Calculated properties

Calculations on the reaction Al-N + NH3 → Al-NH2 + H-N of one molecule with one Al-N bond in Al₃O₃N in non-crystalline form (at one 1.92 Å bond picked as typical, with the attacked Al bonded to 2 O and 2 N, and the leaving N to 4 Al at angles of 100°, 101° and 113° to the bond, before the molecule comes) with r²SCAN+rVV10 (remark: a learned potential made the glass) yield an atoms-in-molecules (AIM) charge on the Al undergoing attack of 2.44 e and a q_Bader(leaving N) of -2.40 e.